Q: What does PBEsol on HSE06 geometries give for a phosphorus dopant on a silicon site complexed with the silicon vacancy in 3C-silicon carbide (3C polytype, charge -1, spin 1, about Cs symmetry, nucleus: Si with 4 C at 1.82 to 1.91 Å, 3.67 Å from the atom with the most spin)?
A: The Voronoi spin population of the atom is 0.009 electrons.